According to GGA-PBEsol, Ag4TaNb3O12 in Im-3m, No. 229 has a mean electronic relative permittivity of 7.576, a long-wavelength refractive index (mean over directions) of 2.752 and a birefringence (extraordinary less ordinary index) of 0.000.